Computed values

formula & system & theory & remark & result \\
\hline
interstitial oxygen in amorphous InGaZnO$_{4}$ & mean over sites & DD-PBE0 & a learned potential made the glass; not checked against measurements; it may sooner change its charge at some sites; a lower hop is often missed & lowest single-hop barrier (charge -2, the spare oxide ion moves on) 0.96 eV \\
O vacancy in amorphous In–Si–O with a cation ratio In:Si of 14:1 & mean over 19 sites with 4 In around the O site & HSE06 hybrid DFT & a learned potential made the glass; not checked against measurements & E$_{a}$,min (single vacancy hop, q = +2) 0.59 eV \\